DFT results

rev-vdW-DF2//r2SCAN+rVV10 run on Ge(100)-2×1 with each dimer capped by one OH and one H and all OH aligned along one side of the row, etch step (*Ge)2(*GeH)Ge(OH) + HCl(g) → (*Ge)2GeCl(OH) + *GeH2 (HCl breaking the Ge-Ge dimer bond), Ge site (starting bonds O 1.80, Ge 2.44, Ge 2.45, Ge 2.51 Å) whose 2.51 Å bond is broken, cell area 1.28 nm² (remark: r2SCAN+rVV10 missed its lab check on barriers; a higher saddle may lie on the way; a lower path may exist; a proton is already shared or passed in the adsorbed state) finished: activation barrier (from the adsorbed state) = 1.56 eV
RPBE//r2SCAN+rVV10 run on SiO₂(101) (α-cristobalite, 4.9 single silanols/nm²), reaction Si-O-H* + Sn(NMe2)4 → Si-O-Sn(NMe2)3* + HNMe2 (next cycle's ligand exchange; following O-H* + SiCl4 → O-SiCl3* + HCl and then O-SiCl3* + H2O → O-SiCl2(OH)* + HCl and then O-SiCl2(OH)* + H2O → O-SiCl(OH)2* + HCl and then O-SiCl(OH)2* + H2O → O-Si(OH)3* + HCl; the grafted Si is bonded to one O of the surface), A_cell = 1.63 nm² (remark: r2SCAN+rVV10 missed its lab check on barriers) finished: activation barrier (from the adsorbed state) = 0.62 eV, transition-state energy (relative to the separated reactants) = 0.48 eV, reverse barrier (from the adsorbed products) = 0.67 eV, overall barrier (largest rise from any state to a later one, desorption included) = 0.62 eV